| Formula | Symmetry | Case | Method | Result |
|---|---|---|---|---|
| CrCo3O8 | R-3m, No. 166 | 2D form, 2 layers | DFT-LDA | work function 7.85 eV |
| Y2CH2 | P-3m1, No. 164 | Si-on-C substitution (SiC), 1 in 6 | vdW-DF-C09 | density of states within about 0.4 eV of the Fermi level 0.254 states/eV per atom |
| (110)-oriented TiFeSb surface | F-43m, No. 216 | 4.2 Å film | BLYP | computed band gap 0.00 eV |
| MnSb | - | (10-10) slab, about 10 Å thick | WC | net moment 1.58 μB per atom |
| Cs4SnTe4 | P-43m | - | GGA-PBEsol | mean electron mass 1.05 electron masses |
| W2Mo3N5 | P-6m2 | - | GGA-PBEsol | lattice constant a 2.845 Å; lattice constant c 14.26 Å |
| (11-20)-oriented RuCuAl4 surface | R-3m, No. 166 | 8.2 Å film | GGA-PBEsol | surface energy 1.52 J/m² |
| monoclinic LaTaO4 | P21/c, No. 14 | neutral O vacancy (VO) (site 1 of 4), 24-atom cell, from the pure elements | GGA-PBE | defect formation energy 6.06 eV |